Simulation summary

| compound | case | method | internuclear distance of the scissile Si–C bond to the leaving group [Å] | magnitude of the imaginary vibrational frequency [cm-1] |
|---|---|---|---|---|
| first transition state in the aqueous cleavage of the Si-C bond of SiF3-CH3 (a cluster model of a low-k organosilicate) by water | 1 further explicit water, in pure water, associative path; at this point: 2 Si-O bonds form | B3LYP-D4/C-PCM | 1.866 | 89 |